First-principles data

| formula | system | theory | result |
|---|---|---|---|
| ligand-transfer intermediate in the gas-phase reaction TaHF₄ + BH₃ → TaH₂F₃ + BH₂F | singlet, with both the old and the new bonds | ωB97X-D3(BJ) | B-F distance (bond that the reaction forms) 1.52 Å; B-F Mayer bond order (bond that the reaction forms) 0.60 |
| the reactant complex of the gas-phase ligand exchange TiH3F + BH3 → TiH4 + BH2F | singlet | ωB97X-D3(BJ) | B-F distance (bond that the reaction forms) 3.42 Å; B-F Mayer bond order (bond that the reaction forms) 0.00 |
| the transition state of the gas-phase ligand exchange SiF4 + BBr3 → SiBrF3 + BBr2F | singlet path | ωB97X-D3(BJ) | B-F distance (forming bond) 1.56 Å; B-F Mayer bond order (forming bond) 0.66 |
| HfF₄ + BCl₃ → HfClF₃ + BCl₂F ligand-exchange transition state in the gas phase | singlet path, step 1 of 2 | ωB97X-D3(BJ) | B-F distance (bond that the reaction forms) 2.10 Å; B-F Mayer bond order (bond that the reaction forms) 0.21 |
| RhF₆ + BCl₃ → RhClF₅ + BCl₂F ligand-exchange transition state in the gas phase | quartet path | ωB97X-D3(BJ) | B-F distance (forming bond) 1.34 Å; B-F Mayer bond order (forming bond) 1.17 |